Calculated properties

formula; space group; theory; real part of the dielectric constant at a wavelength of 633 nm; imaginary part of the dielectric function at 633 nm
Ca3SiN; Pm-3m; r²SCAN; 3.2; 1.7
YAg8Al4; I4/mmm; r²SCAN; -11; 14
Ca4NiGa3; Pmm2; r²SCAN; -6.3; 13
CaPtCuAl5; Imm2; r²SCAN; 2.2; 27
Y6Ge2Te3S; C2/m; r2SCAN+rVV10; 5.4; 10
Zr6RuIn2; P-62m; r²SCAN; 2.3; 18
La2Cu4GaSi3; P-4m2; r²SCAN; 1.5; 17
CaLaPtAu; F-43m; r²SCAN; 0.53; 11
Ti4Sn2BN; P-3m1; r²SCAN; 6.2; 23
Sc4InC2Sb; P-6m2; r²SCAN; -1.8; 13
NaAg3Cl6; Cmmm; r2SCAN+rVV10; 3.0; 1.6
Ba2Pd4AuSn3; P-4m2; r²SCAN; -5.9; 9.7
Ti4Bi2P; I4/mcm; r²SCAN; 1.0; 22
Au5In2Al; Cm; r²SCAN; -18; 21
ErZnSn2; P4/nmm; r²SCAN; 4.9; 25
Rh5Zn6Ga; Immm; r²SCAN; -4.6; 22